Simulation summary

At the DFT (r2SCAN) level, BaRh3Ge2 in P6/mmm shows a lattice parameter a of 5.872 Å and a unit-cell parameter c of 3.675 Å.
At the DFT-PBEsol level, a (100) thin film of Sc2Al3Ge2 (with a thickness of about 10 Å, orientation given in the ordered crystal's own axes) shows a lattice parameter a of 3.924 Å, a b of 6.444 Å, a mean nearest-neighbor separation of 2.672 Å and a distance between the outermost atomic planes of 8.290 Å.